First-principles data

Crystal & Case & Theory & Remark & Result \\
\hline
α-cristobalite SiO2(101) surface with 4.9 single silanol groups per nm² & band of the bend of OH bonded to Hf and Si (the lower in wavenumber of 2 such; one mode per cell) at the reacting site before the step Hf-O-H* + SiCl4 → Hf-O-SiCl3* + HCl (earlier: HfCl4 binds at O-H and loses Cl as HCl, then H2O replaces the grafted group's Cl with OH, releasing HCl (three times)), computational cell 1.6 nm² in area & r2SCAN+rVV10 & such values missed their lab check in r2SCAN+rVV10; less sure, as it couples to atoms that were held & harmonic frequency ω 521 cm-1 \\
otherwise pristine 2×1-reconstructed silicon (001) surface & band of the bend of SiH bonded to three Si (2 modes per cell) at the reacting site before the step H* + H* → H2(g) (at neighbouring atoms of two dimers in one row (Si-H and Ge-H)), computational cell 2.4 nm² in area & GGA-PBEsol & - & harmonic freq. (intensity-weighted avg.) 581 cm-1 \\
bare (0001)-oriented Ru & band of the antisymmetric Ru-S stretch of S bonded to C and three Ru (one mode per cell) at the reacting site after the step EtSH → SEt* + H* (EtSH dissociates at a bond to H), computational cell 1.0 nm² in area & r2SCAN+rVV10 & such values missed their lab check in r2SCAN+rVV10; the product may have lower forms & harmonic frequency ω 308 cm-1; harmonic wavenumber after deuteration (H → D) 303 cm-1 \\
β-Si3N4(0001) with 6.0 NH2 and 6.0 NH per nm² & band of the symmetric N-H stretch of hydrogen-bonded NH2 bonded to Si (one mode per cell) at the reacting site before the step N-MoCl4* + NH3 → N-MoCl3(NH2)* + HCl (earlier: MoCl5 binds at N-H and loses Cl as HCl; one surface proton had also moved), 1.5 nm² cell & rev-vdW-DF2 & such values missed their lab check in r2SCAN+rVV10 & harmonic frequency ω 3354 cm-1 \\
baddeleyite-type HfO2 & (N(O) + H(i)) complex, charge +2, at a 3-fold site of O, C1 symmetry, local vibrational mode: the 2nd highest of 3, a bend or wag of H across its bond to N & r2SCAN meta-GGA & - & harmonic frequency ω 1459 cm-1; harmonic LVM frequency ω after D-for-H substitution at the defect 1075 cm-1; ν̃_harm (¹⁴N → ¹⁵N at the defect's N) 1457 cm-1; harmonic vibrational frequency with ¹⁸O substituted for ¹⁶O at an O site 1.49 Å from the defect N atom 1457 cm-1 \\
GaN & Li(Ga) defect, charge 0, Cs but nearly C3v symmetry, local vibrational mode: the highest of 5, mainly a stretch of N-Li, in a phonon gap & RPBE at r2SCAN's lattice & its lab check passed, but had no case like this & harmonic frequency ω 490 cm-1 \\
otherwise H-covered Ge(110) & band of the symmetric C-H stretch of CH3 bonded to Si (one mode per cell) at the reacting site after the step SiH3CH3(g) → SiH2CH3* + H* (at two bonded surface atoms (bare Ge and bare Ge)), 1.4 nm² cell & r2SCAN+rVV10 & the product may have lower forms & harmonic frequency ω 3017 cm-1; anharmonic frequency (Morse estimate) 2889 cm-1; harmonic wavenumber after deuteration (H → D) 2165 cm-1 \\
bare (0001)-oriented Co & band of the symmetric C-H stretch of CH3 bonded to C (one mode per cell) at the reacting site after the step EtSH → SEt* + H* (EtSH dissociates at a bond to H), computational cell 0.8 nm² in area & rev-vdW-DF2 & such values missed their lab check in r2SCAN+rVV10; the product may have lower forms & harmonic frequency ω 2927 cm-1 \\